- gas-phase silylation reaction VCl4 + Si2H6 → V(SiH3)Cl3 + SiH3Cl: PW6B95-D3(BJ)//ωB97X-D3(BJ) (remark: not checked against measurements) enthalpy of reaction at 298 K 16.7 kJ/mol
- the gas-phase protolysis TaH3Cp2 + N2H4 → TaH2(NH2NH)Cp2 + H2: PW6B95-D3(BJ)//ωB97X-D3(BJ) (remark: the same calculation in ωB97M-V missed its lab check on transition metals' reaction enthalpies) enthalpy of reaction at 298 K 11.8 kJ/mol
- gas-phase protolysis MoCp2Cl2 + HCOOH → Mo(HCOO)CpCl2 + CpH: r2SCAN-D4//ωB97X-D3(BJ) (remark: the same calculation in ωB97M-V missed its lab check on transition metals' reaction enthalpies) enthalpy of reaction at 298 K 19.2 kJ/mol
- the gas-phase ligand exchange AlH(CH3CH(CH3)O)(CH3) + AlH3 → AlH2(CH3CH(CH3)O) + AlH2(CH3): r2SCAN-D4//ωB97X-D3(BJ) (remark: not checked against measurements) enthalpy of reaction at 298 K 2.6 kJ/mol
- gas-phase silylation Co(acac)2 + Si2H6 → Co(SiH3)(acac) + SiH3OC(CH3)(CHC(CH3)(O)), acac: acetylacetonate: PBE0-D3(BJ)//ωB97X-D3(BJ) (remark: not checked against measurements) enthalpy of reaction at 298 K 137.1 kJ/mol
- homogeneous gas-phase protolytic reaction between Sc(CH3O)2Br and CH3OH producing Sc(CH3O)3 and HBr: CCSD(T)//ωB97X-D3(BJ) (remark: the same calculation in ωB97M-V missed its lab check on transition metals' reaction enthalpies) enthalpy of reaction at 298 K 47.0 kJ/mol
- gas-phase abstraction Ti(CH3)2Cp2 + H → Ti(CH2)(CH3)Cp2 + H2: PW6B95-D3(BJ)//ωB97X-D3(BJ) (remark: the same calculation in ωB97M-V missed its lab check on transition metals' reaction enthalpies) enthalpy of reaction at 298 K -31.5 kJ/mol
- gas-phase abstraction MoHCp(CO)3 + NH2 → MoCp(CO)3 + NH3: ωB97M-V//ωB97X-D3(BJ) (remark: this method missed its lab check on transition metals' reaction enthalpies) enthalpy of reaction at 298 K -163.0 kJ/mol, ΔrG(100 °C, 1 bar) -167.7 kJ/mol, ΔrG(200 °C, 1 bar) -168.5 kJ/mol, ΔrG(300 °C, 1 bar) -169.1 kJ/mol, ΔrG(400 °C, 1 bar) -169.6 kJ/mol
- ligand-exchange pathway from SnCl2 + AlI3 to SnClI + AlClI2 in the gas phase: r2SCAN-D4//ωB97X-D3(BJ) (remark: not checked against measurements) enthalpy of reaction at 298 K -25.1 kJ/mol
- the gas-phase ligand exchange WO2Cl2 + GeH4 → WH(O)2Cl + GeH3Cl: r2SCAN-D4//ωB97X-D3(BJ) (remark: not checked against measurements) enthalpy of reaction at 298 K 73.1 kJ/mol
- protolytic ligand substitution of Ga(CH3)3(g) with HN(CH3)2(g) that produces Ga(N(CH3)2)(CH3)2(g) and releases CH4(g): CCSD(T)//ωB97X-D3(BJ) enthalpy of reaction at 298 K -75.3 kJ/mol
- ligand-exchange pathway from GaH(CH3)2 + AlH3 to GaH2(CH3) + AlH2(CH3) in the gas phase: PBE0-D3(BJ)//ωB97X-D3(BJ) (remark: not checked against measurements) enthalpy of reaction at 298 K -12.4 kJ/mol